DFT results

Within ωB97M-V/SMD//B3LYP-D4, the second intermediate formed during Si–N scission of the Si3N4 model cluster Si(NH2)3-NHSiH3 by NH2O⁻ in water (3 further explicit waters, etchant at 1 mol/L, associative path; at this point: adduct) is found to have a Si-N Wiberg bond order (bond to the leaving group) of 0.35, an IAO net charge q(Si) of the central atom of 1.71 e, an IAO charge on the leaving N of -0.97 e and a Si-O Wiberg bond order (new bond) of 0.56.
Within r2SCAN meta-GGA, an O atom (bonded to 3 In and 1 Zn; 2.84 Å from the defect) at an O vacancy holding one H (charge +1; as H on metal; the missing O was bonded to 3 In and 1 Zn; nearest metals Zn at 2.1 Å, In at 2.1 Å, In at 2.6 Å, In at 3.1 Å and In at 3.2 Å) in a-In-Zn-O (cation ratio In:Zn = 1:2) (remark: such values missed their lab check; a learned potential made the glass) is found to have a ¹⁷O quadrupolar coupling constant C_Q of -1.91 MHz and a quadrupolar asymmetry parameter ηQ of 0.17.